Computed values

PBEsol gives CoRhNiAl3 in P3m1 a (ρλ)_avg over directions of 9.598 10⁻¹⁶ Ω m², a resistivity–mean free path product in the basal plane of 9.566 10⁻¹⁶ Ω m² and a (ρλ)_c of 9.663 10⁻¹⁶ Ω m². PBE predicts that HfZrGe₂ in P4/mmm, No. 123 has a (ρλ)_avg over directions of 37.35 10⁻¹⁶ Ω m², a resistivity–mean free path product in the basal plane of 37.90 10⁻¹⁶ Ω m², a (ρλ)_c of 36.29 10⁻¹⁶ Ω m², a Poisson's ratio (Voigt–Reuss–Hill average) of 0.314, a vL (polycrystal) of 4.576 km s⁻¹ and a transverse wave speed cT in a polycrystalline solid of 2.381 km s⁻¹. PBE gives Hf₂Zn in I4/mmm, No. 139 a (ρλ)_avg over directions of 12.38 10⁻¹⁶ Ω m², a resistivity–mean free path product in the basal plane of 10.56 10⁻¹⁶ Ω m², a (ρλ)_c of 18.91 10⁻¹⁶ Ω m², a Poisson's ratio (Voigt–Reuss–Hill average) of 0.283, a vL (polycrystal) of 3.959 km s⁻¹ and a transverse wave speed cT in a polycrystalline solid of 2.178 km s⁻¹. PBE gives TaRuCu₂ in P4/mmm, No. 123 a (ρλ)_avg over directions of 11.14 10⁻¹⁶ Ω m², a resistivity–mean free path product in the basal plane of 9.191 10⁻¹⁶ Ω m², a (ρλ)_c of 19.34 10⁻¹⁶ Ω m², a Poisson's ratio (Voigt–Reuss–Hill average) of 0.355, a vL (polycrystal) of 4.849 km s⁻¹ and a transverse wave speed cT in a polycrystalline solid of 2.298 km s⁻¹.